{"formula": "bare wurtzite ZnO(10-10) surface", "case": "surface Zn atom (bonded to 3 O, and to Cl of the adsorbate; level with the adsorbate-free surface's top heavy atom) beside reacted BCl3 (split into BCl2 (on O and Zn) and Cl (on Zn)), at a coverage of 0.75/nm²", "xc": "HSE06 ΔSCF on r2SCAN+rVV10 geometries", "remark": "its lab check passed, but had no case like this; other products may be lower", "Zn 2p3/2 core-level shift with respect to the substrate line [eV]": 0.30}